DFT results

| crystal | case | method | remark | initial-state energy, E_IS, with the lone neutral site and H2 in the gas phase as the energy zero [eV] | energy of the transition state with respect to the neutral site plus free H2 [eV] |
|---|---|---|---|---|---|
| O-vacancy defect near the interface of an amorphous HfO2 film on amorphous SiO2 | 5.4 Å into the amorphous SiO2 from interface 1, total charge 0, reaction: Si-Si + H2 → Si-H + H-Si | r2SCAN | one path at one site in one model; not checked against measurements | -0.04 | 3.26 |